Calculated properties

crystal	symmetry	method	Ag 4d partial density of states at the Fermi level per eV per Ag atom	Np 6d partial density of states at the Fermi level per eV per Np atom	Np 5f partial density of states at the Fermi level per eV per Np atom	O 2p partial density of states at the Fermi level per eV per O atom
Np₃AgRb₄O₁₂	Im3̄m	r2SCAN+U	0.79	0.006	0.22	0.13